La4Al3 in P6/mmm
functional: r²SCAN
ratio of the second-greatest to the greatest of the three principal plasma energies: 1
share of sunlight that a flat surface absorbs: 32 %
transmittance of daylight through a film 10 nm thick: 16 %
plasmonic quality −ε1/ε2 at 350 nm: 0.76
reflectance at 350 nm: 59 %
contrast of the reflectance between polarisations at 350 nm: 8 points